AgNiCoPdO4 [P2/m], double counting: following, bands: r2scan, kelvin: 600 / r2SCAN+DMFT at 600 K, paramagnetic, with an assumed rate for phonons (remark: with mostly assumed scattering) / DMFT resistivity at 600 K: 131 μΩ·cm